Computed values

I4/mcm W5Si3(101) on P3121 AlPO4(10-10) by r²SCAN+rVV10 with HSE06 band edges (remark: this method failed a lab check: a barrier's change between two metals on one substrate) => n-type Schottky barrier height 1.30 eV, p-type Schottky barrier height 6.55 eV
P63/mmc Zr(0001) on Pnma LaCrO3(110) by r²SCAN+rVV10 with HSE06 band edges (remark: this method failed a lab check: a barrier's change between two metals on one substrate) => n-type Schottky barrier height 1.61 eV, p-type Schottky barrier height 2.80 eV
Zn on top of GaP(110) by r²SCAN with HSE06 band edges (remark: this method failed a lab check: a barrier's change between two contacts on one III–V crystal; this method failed a lab check: a barrier's change between two nitrides or other such compounds on Si or Ge) => n-type Schottky barrier height 1.42 eV, p-type Schottky barrier height 0.82 eV
rhombohedral B13C2(0001) on palmierite-type Ba3P2O8(0001) by r²SCAN+rVV10 with HSE06 band edges (remark: this method failed a lab check: a barrier's change between two metals on one substrate) => n-type Schottky barrier height 3.45 eV, p-type Schottky barrier height 3.61 eV
Ag(001) on BaF2(111) (fluorite structure) by r²SCAN+rVV10 with HSE06 band edges => n-type Schottky barrier height 3.37 eV
RuZn3 on top of SiGe(110) by r²SCAN with HSE06 band edges (remark: this method failed its lab check) => n-type Schottky barrier height 0.79 eV, p-type Schottky barrier height 0.25 eV
PdSn on top of F-terminated diamond(110) by r²SCAN with HSE06 band edges (remark: this method failed its lab check) => n-type Schottky barrier height 0.88 eV, p-type Schottky barrier height 4.42 eV
TaN(10-11) [P-62m] on t-ZrO2(100) by r²SCAN+rVV10 with HSE06 band edges (remark: this method failed a lab check: a barrier's change between two metals on one substrate) => n-type Schottky barrier height 1.34 eV, p-type Schottky barrier height 4.35 eV
Ho on top of AlGaN2(10-10) by r²SCAN with HSE06 band edges (remark: this method failed its lab check; 4f levels left out) => n-type Schottky barrier height 1.52 eV, p-type Schottky barrier height 2.66 eV
hexagonal Pm(0001) on orthorhombic YF3(111) by r²SCAN+rVV10 with HSE06 band edges (remark: this method failed a lab check: a barrier's change between two metals on one substrate; 4f levels left out) => n-type Schottky barrier height 2.39 eV, p-type Schottky barrier height 7.93 eV
RhTe on top of Si(110) by r²SCAN with HSE06 band edges (remark: this method failed its lab check) => n-type Schottky barrier height 0.57 eV, p-type Schottky barrier height 0.55 eV
ZrC(100) contact to monolayer ZrSe3 by r²SCAN+rVV10 with HSE06 band edges (remark: the sheet didn't stay whole; this method failed a lab check: a barrier's change between two contacts, against spectra) => n-type Schottky barrier height 0.723 eV, p-type Schottky barrier height 0.501 eV
La substituting for Co at the CoSi2(001)/Si0.5Ge0.5(001) interface, 1.62×10¹⁴ per cm² by DFT (r2SCAN) (remark: another sort of site lies lower; a lone dopant may differ; an idealized interface; this method failed its lab check) => electron SBH 0.33 eV, Schottky barrier height for holes 0.27 eV
Rh(001) on C(111) (diamond structure) by r²SCAN+rVV10 with HSE06 band edges => n-type Schottky barrier height 4.02 eV
ZrIr3 on top of 4H-SiC(0001) by r²SCAN with HSE06 band edges (remark: this method failed its lab check) => n-type Schottky barrier height 1.15 eV, p-type Schottky barrier height 1.98 eV
N_Si substitutional defect at the C54 TiSi2(111)/Si(001) interface, 1.12×10¹⁴ per cm² by hybrid DFT (HSE06) (remark: another sort of site lies lower; an idealized interface; the same calculation in r2SCAN failed its lab check) => electron SBH 0.59 eV, Schottky barrier height for holes 0.56 eV
Rh(001) on a scheelite-type BaWO4(001) substrate by r²SCAN+rVV10 with HSE06 band edges => n-type Schottky barrier height 2.26 eV
amorphous Ta0.9La0.1O2.4/GaSb gate stack by r²SCAN with hybrid band edges (remark: a learned potential made the glass; this method failed its lab check) => conduction-edge offset (Ta0.9La0.1O2.4 relative to GaSb) 1.323 eV, valence-edge offset (barrier for holes) 3.733 eV
hexagonal Ru(0001) on InSe(0001) [P-6m2] by r²SCAN+rVV10 with HSE06 band edges (remark: this method failed a lab check: a barrier's change between two metals on one substrate) => n-type Schottky barrier height 0.00 eV, p-type Schottky barrier height 1.10 eV
Sc5Si3 on top of Si(111), with Ca segregated at the interface by r²SCAN with HSE06 band edges (remark: this method failed its lab check) => n-type Schottky barrier height 0.19 eV, p-type Schottky barrier height 0.93 eV
amorphous Ca0.8Ti0.2O1.2/4H-SiC gate stack by r²SCAN with hybrid band edges (remark: a learned potential made the glass; this method failed a lab check: barrier for electrons) => conduction-edge offset (Ca0.8Ti0.2O1.2 relative to 4H-SiC) -0.492 eV
TaN(11-20) [P-6m2] on orthorhombic MgSiN2(010) by r²SCAN+rVV10 with HSE06 band edges (remark: this method failed a lab check: a barrier's change between two metals on one substrate) => n-type Schottky barrier height 3.48 eV, p-type Schottky barrier height 2.11 eV
La5Si3 on Si(111), with segregated Li by r²SCAN with HSE06 band edges (remark: this method failed its lab check) => n-type Schottky barrier height 0.39 eV, p-type Schottky barrier height 0.73 eV
Zr3Si2 on Si(001), with segregated Ag by r²SCAN with HSE06 band edges (remark: this method failed its lab check) => n-type Schottky barrier height 0.17 eV, p-type Schottky barrier height 0.95 eV